Computed values

Formula, Case, Functional, Remark, a_iso(²⁷Al) [MHz], ²⁷Al anisotropic hyperfine constant b (A∥ = a + 2b) [MHz]
aluminium nitride (AlN), "Ru atom occupying an Al lattice site, charge 0, spin 1/2, about C1 symmetry, nucleus: Al with 4 N at 1.86 to 1.89 Å, 3.21 Å from the atom with the most spin", r2SCAN on HSE06 geometries, the isotropic part lacks core polarization, 25.2, 1.76